We ran GGA-PBEsol on trigonal Al3Hg3S3IBr2 (P31m, no. 157) (remark: doubtful: the cell and its end members may not have kept one structure) and found that its energy of mixing from HgAlSBr and HgAlSI in the P3m1 structure is -12.73 meV/atom.